| Formula | Space group | Theory | Closest C–H contact distance [Å] | Closest C–O contact distance [Å] |
|---|---|---|---|---|
| C6H8O4 | P-1 | r²SCAN+rVV10 | 1.08 | 1.21 |